Computed values

r2SCAN gives rhombohedral CaLa2Si2Te2 (No. 166) a phonon-limited resistivity at 300 K of 55.4 μΩ cm.

PBEsol predicts that Ti2SnC (R3m) has a phonon-limited resistivity at 300 K of 12.1 μΩ cm.

r2SCAN predicts that W3SiP2 (P-62m) has a phonon-limited resistivity at 300 K of 18.1 μΩ cm.

PBEsol predicts that tetragonal Li4PdPt3H4 (No. 123) has a phonon-limited resistivity at 300 K of 3.3 μΩ cm.

PBEsol gives rhombohedral Ni3SnBiS2 (No. 166) a phonon-limited resistivity at 300 K of 17.8 μΩ cm.

PBEsol gives tetragonal KAlSn (No. 129) a phonon-limited resistivity at 300 K of 51.8 μΩ cm.

r2SCAN predicts that cubic Pd2AgBi (No. 225) has a phonon-limited resistivity at 300 K of 22.9 μΩ cm.

r2SCAN gives cubic LiRh2As (No. 225) a phonon-limited resistivity at 300 K of 16.8 μΩ cm.